Computed values

We ran r²SCAN on B2 C1 Ti2 (R-3m) and found that its atomic volume is 9.2 Å³ per atom.